{"formula": "ordered Ge0.375Si0.625", "sg": "#6", "xc": "DFT-PBE", "mean electron mass [electron masses]": 0.20}
{"formula": "Al5GaP6", "sg": "#8", "case": "-2.4% uniaxial strain along [010], other dimensions held", "xc": "DFT (LDA)", "remark": "doubtful", "mean electron mass [electron masses]": 0.32}
{"formula": "ordered GaP0.8As0.2", "sg": "#160", "case": "+1.6% uniaxial strain along [1-100]", "xc": "DFT-r2SCAN", "remark": "doubtful", "mean electron mass [electron masses]": 0.33}
{"formula": "InN4Sc2Y", "sg": "#139", "xc": "DFT-PBEsol", "mean electron mass [electron masses]": 0.32}
{"formula": "NaTlO", "sg": "P63mc", "case": "+1% biaxial strain in the (0001) plane, other dimensions held", "xc": "DFT (LDA)", "mean electron mass [electron masses]": 0.26}
{"formula": "Ag2MgS4Si", "sg": "#39", "xc": "DFT-PBEsol", "mean electron mass [electron masses]": 0.21}
{"formula": "F4InK", "sg": "#119", "xc": "DFT (LDA)", "mean electron mass [electron masses]": 0.67}
{"formula": "CrLi4MoO8", "sg": "#38", "case": "-2.4% uniaxial strain along [010], other dimensions held", "xc": "DFT-PBEsol", "remark": "doubtful", "mean electron mass [electron masses]": 4.87}